At the HSE06 with spin–orbit coupling level, RbBa4Sb3O (I4/mcm) shows an intrinsic Seebeck coefficient at 900 K with DOS scattering of -292 uV/K.

According to r²SCAN and r²SCAN+rVV10, AgGaTeSe (I212121) (remark: signs depend on the cell's orientation) has a Pockels tensor component r41 (electronic part) of -4.25 pm/V, a Pockels tensor component r52 (electronic part) of -4.24 pm/V and a Pockels tensor component r63 (electronic part) of -4.22 pm/V.

According to DFT-r2SCAN, SmB2C2 (P4/mbm) has an enthalpy of formation of -0.53 eV/atom.

According to r²SCAN+rVV10, TlSn2Cl5 (I4/mcm) has a root-mean-square displacement of thallium along the c axis at 298 K of 0.167 angstrom, a Tl RMS displacement ⊥ c at 298 K of 0.194 angstrom, a root-mean-square displacement of tin along the c axis at 298 K of 0.166 angstrom, a Sn RMS displacement ⊥ c at 298 K of 0.194 angstrom, a root-mean-square displacement of chlorine along the c axis at 298 K of 0.154 angstrom and a Cl RMS displacement ⊥ c at 298 K of 0.161 angstrom.

According to r²SCAN+rVV10, NaLuCl4 (Pbcn) has a root-mean-square displacement of Na along one axis at 0 K of 0.076 angstrom, a root-mean-square displacement of Lu along one axis at 0 K of 0.040 angstrom and a root-mean-square displacement of Cl along one axis at 0 K of 0.064 angstrom.

At the DFT-r2SCAN level, RuSbO4 (I41md) (at 300 K) shows a cubic anharmonic force as a percentage of the harmonic force at classical thermal displacements of 13, a four-phonon scattering as a percentage of all scattering of heat-carrying phonons of 3 and a 100 × κC/(κP + κC) of 2.

According to DFT-r2SCAN, LaMnSbO (P4/nmm) (evaluated at temperature T = 300 K) has a Λ_median of heat-carrying phonons of 35 nm, a median group velocity vg of the heat carriers of 2.1 km s⁻¹ and a thermal-conductivity-weighted median phonon lifetime of 16 ps.

At the r²SCAN with spin–orbit coupling level, free holes in Ba3SrSb2O9 (P-1) (remark: The holes are so heavy that they may hop rather than move in bands, which the calculation assumes) shows a Seebeck coefficient S at room temperature and doping concentration 1e+18 cm⁻³ of 726 uV/K, a Seebeck coefficient S at room temperature and doping concentration 1e+19 cm⁻³ of 528 uV/K, a Seebeck coefficient S at room temperature and doping concentration 1e+20 cm⁻³ of 331 uV/K and a Seebeck coefficient S at room temperature and doping concentration 1e+21 cm⁻³ of 139 uV/K.